Computed values

GeSi3 (space group P-4m2), vanadium (V, which isn't a vacancy) on Ge's site, an ordered alloy by r2SCAN with HSE06 band edges (remark: less sure for a partly filled d or f shell; this method missed its lab check) -> (0/-1) acceptor level above the valence band 0.21 eV, (0/-1) acceptor level below the conduction band 0.71 eV
monoclinic HfO$_2$ (space group P2$_1$/c, No. 14), Co substitutional on Hf (Co$_{\mathrm{Hf}}$), net magnetization 3 μB (q = +2), 2 μB (q = +1), metastable geometry for q = +1 by HISS (remark: the same atoms are lower as another defect; the spin is unsure; a lower electronic state was found; such values missed their lab check) -> E$_{rel}$ (q = +2, from the q = +1 geometry) 1.19 eV, S (q = +2, from the q = +1 geometry) 40, effective phonon energy ħΩ in charge state +2, along the +2/+1 configuration coordinate 24 meV, E$_{rel}$ (q = +1, from the q = +2 geometry) 1.14 eV, S (q = +1, from the q = +2 geometry) 41, effective phonon energy ħΩ in charge state +1, along the +2/+1 configuration coordinate 23 meV
reactant adduct in the vapor-phase protolysis step WOCl$_4$ + HCOOH → WO(HCOO)Cl$_3$ + HCl, calculated as a singlet by ωB97X-D3(BJ) -> hydrogen–chlorine distance for the bond that the reaction forms 2.15 angstrom, bond order (Mayer) of the H–Cl bond formed on going from reactants to products 0.12
amorphous indium gallium zinc oxide with an atomic ratio of In:Ga:Zn = 3:2:1, In atom (with a share of the trapped electrons; neighbours O at 2.11, 2.15 and 2.20 Å; nearest metal In at 2.80 Å; 2.22 Å from the defect) at an O vacancy holding one H (charge -1; as H on metal; the missing O was bonded to 2 In and 2 Ga; nearest metals Ga at 2.0 Å, In at 2.1 Å, In at 2.2 Å, Ga at 2.2 Å and In at 3.5 Å) by r2SCAN ΔSCF (remark: not checked against measurements; a learned potential made the glass; metals trap two of the electrons, and in HSE06 such forms are almost never as stable as charge +1; without the cell's charged background, about 0.2 eV higher per unit of positive charge) -> In 3d core-level binding energy shift relative to the In average in the defect-free film -0.42 eV
SiH$_3$I* on NiSi(010) (Ni/Si termination, cell with b < a < c) by optB88-vdW//rev-vdW-DF2 (remark: the same calculation in rev-vdW-DF2 missed its lab check; some starts fell apart, so it may be short-lived) -> adsorption energy E$_{ads}$ (negative = bound) -1.03 eV, E$_{form}$ (ref. SiH$_4$(g), HI(g), H$_2$(g)) -1.70 eV
the gas-phase dissociation NbO(NH2)3 → Nb(NH2)3 + O by B2GP-PLYP-D3(BJ)//ωB97X-D3(BJ) (remark: not checked against measurements; a structure keeps a stray imaginary mode) -> bond dissociation energy D_0 8.14 eV
gaseous pentamethylcyclopentadiene (C5Me5H), C atom (bonded to H and 3 C), free molecule by RPBE ΔSCF on r2SCAN+rVV10 geometries -> carbon 1s ionisation energy referred to the vacuum level and calibrated against one measured line 290.16 eV, XPS chemical shift of C 1s vs. C bonded to 4 H in CH$_4$(g) -0.68 eV
amorphous InGaZnO4 (cooled at 3 K/ps), O atom (bonded to 1 In, 1 Ga and 1 Zn at 1.82 to 2.10 Å), defect-free, quenched sample 5 by DFT (r2SCAN) (remark: such values missed their lab check; a learned potential made the glass) -> ¹⁷O NMR quadrupolar coupling parameter C_Q 3.58 MHz, η (EFG) 0.62
halite-type AlN with scandium replacing 33.3% of the host cations, relaxed lattice parameters and positions (zero stress), one Al$_{32}$Sc$_{16}$N$_{48}$ SQS, no configurational averaging by HSE06 on r2SCAN+rVV10 geometries (remark: the same calculation in r2SCAN+rVV10 missed its lab check) -> total energy relative to the wurtzite structure 124.7 meV per formula unit
Ruddlesden-Popper-type Sr$_5$Ti$_4$O$_{13}$, (001) film at +2% biaxial strain, space group Cmc21, the ideal Ruddlesden-Popper cell's axes a ≤ b by DFT (PBEsol) (remark: not checked against measurements; the cell is polar, so this may be a frozen ferroelectric's response) -> ionic polarization P$_{ion}$ (nominal charges) 19.8 μC/cm2
metathesis reaction InF$_3$ + Al(CH$_3$)$_3$ → In(CH$_3$)F$_2$ + Al(CH$_3$)$_2$F in the gas phase by r2SCAN-D4//ωB97X-D3(BJ) (remark: not checked against measurements) -> Δ$_r$H(298 K) -166.8 kJ/mol
corundum (Al$_2$O$_3$), Y substitutional on Al (Y$_{\mathrm{Al}}$), ground-state configuration in each charge state by DFT (r2SCAN) (remark: not checked against measurements) -> defect relaxation volume for q = 0 13.2 Å3, slope of the defect formation energy versus biaxial strain in the (001) plane (tensile positive) for charge state 0 -435 meV/%, strain derivative of the defect formation energy under uniaxial tension along [100], charge state 0 -153 meV/%
an adlayer of Al(CH3) on Rh(111), 1.01 nm² cell by optB88-vdW//rev-vdW-DF2 (remark: not checked against measurements) -> E$_f$ per adsorbate at 9.9 nm⁻² (average, referenced to Al(s), CH$_4$(g) and H$_2$(g)) -1.24 eV, E$_f$ per adsorbate at 11.9 nm⁻² (average, referenced to Al(s), CH$_4$(g) and H$_2$(g)) -0.66 eV
bare NiAl(110), surface Ni atom (bonded to 6 Al and 4 Ni, and to W of the adsorbate; 0.2 Å below the adsorbate-free surface's top heavy atom) beside reacted WCl6 (split into Cl4W (on Al and Ni) and 2 × Cl (on Al and Ni)), coverage 1.08 per nm² by r2SCAN on r2SCAN+rVV10 geometries (remark: other products may be lower) -> Bader charge on Ni in the ground state -1.97 e, Bader atomic charge q(Ni) in the core-hole final state, hole charge counted -1.25 e
wurtzite Al0.75Sc0.25N with Mg on 4.17% of the cation sites and Hf on 4.17% of the cation sites, stress-free, one quasi-random Al32Sc12Hf2Mg2N48 cell by r2SCAN+rVV10 -> volume per cation 22.95 Å3, axial ratio 1.538, mean wurtzite internal parameter u 0.3936
C2H4 adsorbed on Al/Co-terminated CoAl(110) by optB88-vdW//rev-vdW-DF2 (remark: the same calculation in rev-vdW-DF2 missed its lab check) -> adsorption energy E$_{ads}$ (negative = bound) -1.25 eV, formation energy ΔE$_f$ with respect to gaseous CH$_4$ and H$_2$ 1.07 eV
clean Ir(111) surface, N atom (bonded to 2 C and Si, and to Ir of the surface) of intact adsorbed SiMe3(NMe2), 0.98 nm⁻² coverage by r2SCAN on r2SCAN+rVV10 geometries -> Bader charge on N in the ground state -1.36 e, Bader atomic charge q(N) in the core-hole final state, hole charge counted -1.27 e, increase in the adsorbate's Bader electron population with the core hole (an overestimate of the charge transfer) 0.47
Ag_6 on TiN(111) whose next N layer is fully replaced by F, adsorbed without reacting with the surface by RPBE (remark: the same calculation in r2SCAN+rVV10 missed its lab check; a larger cell may hold a lower, longer shape; an idealized termination) -> energy of the heaped or upright form less the flat-lying form 0.28 eV
indium-doped ZrO$_2$ in the polar Pca2_1 phase, In on 12.5% of cation sites with compensating V_O on 3.12% of O sites, stress-free cell, one SQS of composition Zr$_{28}$In$_4$O$_{62}$, uniform +P to -P reversal, polar ↔ spacer layers by r2SCAN+rVV10 (remark: not checked against measurements) -> ΔE$_{sw}$ (switching barrier) 40.9 meV per formula unit, energy of the polarization-reversed state with respect to the starting state, for a fixed dopant arrangement 26.0 meV per formula unit, P$_s$ = ΔP/2 along the c axis 43.4 μC/cm2
cubic Y2O3 (space group Ia-3), interstitial Cu by DFT (r2SCAN) (remark: the spin is unsure; a lower state may be missing) -> unpaired-spin count for q = +3 2, unpaired-spin count for q = +2 1, unpaired-spin count for q = +1 0.0, Cu local moment for q = +3 (PAW sphere) 0.74 μ_B, Cu local moment for q = +2 (PAW sphere) 0.53 μ_B
yttrium-doped HfO$_2$ in the polar Pca2_1 phase, Y on 6.25% of cation sites with compensating V_O on 1.56% of O sites, coherently strained (001) film, -1% biaxial, disorder represented by one Hf$_{30}$Y$_2$O$_{63}$ quasirandom cell, single ferroelectric domain, 1-axis long, 3-axis parallel to the fluorite-referenced polarization by DFT (PBEsol) (remark: not checked against measurements) -> d$_{33}$,f along the film normal -2.56 pm/V
hydroxylated bixbyite In2O3(111), with 3.4 bridging OH per nm², surface In atom (bonded to 5 O; 1.5 Å below the adsorbate-free surface's top heavy atom) beside the adsorbed product of the step OH* + aniline → NHPh* + H2O, coverage 0.56 per nm² by HSE06 ΔSCF on r2SCAN+rVV10 geometries (remark: its calibration, in a metal, may not carry over; the product may have lower forms) -> In 3d5/2 XPS peak position on a binding-energy scale zeroed at the adsorbate-free surface's vacuum level and calibrated with one measured line 448.55 eV
Si-I, substitutional In atom (In$_{\mathrm{Si}}$) by DD-RSH-CAM (remark: a further charge may be stable; this method missed its lab check) -> highest stable defect charge state 0.00 e, minimum stable charge q$_{min}$ -1 e
anatase TiO$_2$, Pt substitutional on Ti (Pt$_{\mathrm{Ti}}$) by DD-RSH-CAM (remark: the carriers may be the host's own; a charge may not be stable; a further charge may be stable) -> highest stable defect charge state 4 e
hexagonal La$_2$O$_3$ (space group P-3m1, No. 164), Al substitutional on La (Al$_{\mathrm{La}}$), charge -1, spin 1/2, about Cs symmetry, nucleus: La with 7 O at 2.32 to 2.73 Å, 3.86 Å from the atom with the most spin, mean of 2 alike by r2SCAN on HSE06 geometries (remark: hardly checked against measurements for such a metal; the cell is far too small for this state; the orbital term is left out, and may be large; the isotropic part lacks core polarization) -> ¹³⁹La Fermi contact hyperfine coupling 19.2 MHz, lanthanum-139 axial hyperfine parameter b (with A∥ = a + 2b) -0.37 MHz
reaction TaCl$_4$(NC$_4$H$_8$)(g) → TaCl$_3$(NC$_4$H$_8$)(g) + Cl(g), ligand: pyrrolidino by ωB97M-V//ωB97X-D3(BJ) (remark: not checked against measurements) -> bond dissociation energy D_0 3.84 eV
amorphous Si2N2O with 1.7 NH2, 3.4 OH and 3.4 NH per nm², reaction N-H* + SiMe3(NMe2) → N-SiMe3* + HNMe2 (SiMe3(NMe2) = (dimethylamino)trimethylsilane), 1.18 nm² cell by ωB97M-V//r2SCAN+rVV10 (remark: not checked against measurements; its edge-sharing tetrahedra may be unusually reactive; one patch of a glass that a learned potential made; the slab has a lower form) -> reaction energy from the separated reactants to the adsorbed products -0.87 eV, overall reaction energy, separated reactants to separated products -0.52 eV, desorption energy E$_{des}$ of the gas-phase product 0.35 eV
tetragonal SrTiO$_3$, W substitutional on Ti (W$_{\mathrm{Ti}}$), charge +2, atom: Ti with 6 O at 1.93 to 1.98 Å, 5.5 Å from the defect by HSE06 ΔSCF on r2SCAN geometries (remark: such values missed their lab check, which had only other elements) -> Ti 2p core-level shift relative to the perfect crystal 0.06 eV
zinc-blende SiGe, vacant Si site next to a F interstitial (Va$_{\mathrm{Si}}$–F$_{\mathrm{i}}$), ordered compound, not a random alloy, M$_{tot}$(q = 0) = 1 μB, M$_{tot}$(q = -1) = 2 μB by DFT (r2SCAN) (remark: the same atoms are lower as another defect; the spin is unsure; such energies were too low in their lab check) -> E$_{em}$^vert (e⁻ capture, initial q = 0) 0.26 eV, vertical photoionisation energy for electron release from charge state -1 0.44 eV, vertical emission energy for radiative hole capture at charge state -1 0.34 eV, vertical photoionization energy for hole emission from charge state 0 0.51 eV
[TiF$_2$(OH)$_2$(H$_2$O)$_2$] in water, distorted octahedral, S = 0 by ωB97M-V/SMD//B3LYP-D4 with no outer waters -> partial charge on Ti from IAO population analysis 1.56 e, average intrinsic atomic orbital (IAO) charge per F ligand -0.58 e, IAO group charge averaged over the water ligands 0.14 e, average OH ligand charge (IAO) -0.34 e, intrinsic atomic orbital (IAO) charge of the most positive hydrogen 0.431 e
gaseous GeMeBr3⁺, doublet, cation of: tribromo(methyl)germane by ωB97X-D3(BJ) -> largest ∠Br–Ge–C 122 °
amorphous WO$_3$ with 4.1 OH/nm² (model of the native oxide on W), reaction O-H* + HfCl4 → O-HfCl3* + HCl at a full inhibitor layer of (dimethylamino)trimethylsilane (bound by SiMe3(NMe2) + H* → SiC3H9* + C2H7N; 2.7 per nm²), cell footprint 1.46 nm² by HSE06-D3(BJ)//r2SCAN+rVV10 (remark: not checked against measurements; one patch of a glass that a learned potential made) -> overall reaction energy, separated reactants to separated products 1.17 eV